zero-dimensional perovskite Cs4PbBr6 was studied in HSE06+D3, where its highest zone-center phonon frequency with LO-TO splitting equals 133 1/cm. In experiments on CaO (Fm-3m), the zone-centre LO phonon is 585 cm⁻¹. Within PBEsol, CaO is found to have a highest zone-center phonon frequency with LO-TO splitting of 551 1/cm and a zone-center LO phonon frequency of 551 1/cm. Within revPBE, RbClO3 in #160 (remark: it relaxed far from the starting structure) is found to have a highest zone-center phonon frequency with LO-TO splitting of 962 1/cm. monoclinic BiMnO3 in #15 was studied in revPBE+D3 (remark: the same as without the splitting, since it is a metal in revPBE+D3), where its highest zone-center phonon frequency with LO-TO splitting equals 523 1/cm. When AlAs (F-43m) is measured, the zone-centre LO phonon is 404.1 cm⁻¹ (Raman). zinc-blende AlAs in F-43m was studied in r²SCAN+D3, where its highest zone-center phonon frequency with LO-TO splitting equals 404 1/cm and its zone-center LO phonon frequency equals 404 1/cm. In experiments on InP (F-43m), the zone-centre LO phonon is 345 cm⁻¹ (zincblende). Within RPBE, InP is found to have a highest zone-center phonon frequency with LO-TO splitting of 313 1/cm and a zone-center LO phonon frequency of 313 1/cm. Within PBE+D3, Co3O4 in #227 (remark: D3 may have made this false) is found to have a highest zone-center phonon frequency with LO-TO splitting of 633 1/cm. Within r²SCAN+D3, Ta4AlC3 MAX phase (remark: the same as without the splitting, since it is a metal in r²SCAN+D3) is found to have a highest zone-center phonon frequency with LO-TO splitting of 688 1/cm. Within optB86b-vdW, hcp Mg (remark: the same as without the splitting, since it has no polar mode) is found to have a highest zone-center phonon frequency with LO-TO splitting of 246 1/cm. Within RPBE, tetragonal KHF2 is found to have a highest zone-center phonon frequency with LO-TO splitting of 1620 1/cm. When LiCl (Fm-3m) is measured, the zone-centre LO phonon is 398 cm⁻¹ (derived from TO frequency and measured dielectric constants, Lyddane-Sachs-Teller relation). Within PBE, rocksalt LiCl is found to have a highest zone-center phonon frequency with LO-TO splitting of 383 1/cm and a zone-center LO phonon frequency of 383 1/cm. In the lab, GaP (F-43m) shows a zone-centre LO phonon of 403 cm⁻¹ (300 K, Raman). Within r²SCAN0, GaP is found to have a highest zone-center phonon frequency with LO-TO splitting of 412 1/cm and a zone-center LO phonon frequency of 412 1/cm. Within PBEsol, Ca12Al14O33 in #82 is found to have a highest zone-center phonon frequency with LO-TO splitting of 912 1/cm. KV4O10 in #63 was studied in r²SCAN+U (remark: the same as without the splitting, since it is a metal in r²SCAN+U), where its highest zone-center phonon frequency with LO-TO splitting equals 1078 1/cm. Within PBE, Ag2WO4 in #34 is found to have a highest zone-center phonon frequency with LO-TO splitting of 859 1/cm. rock-salt TiN in Fm-3m was studied in LAK (remark: the same as without the splitting, since it is a metal in LAK), where its highest zone-center phonon frequency with LO-TO splitting equals 523 1/cm.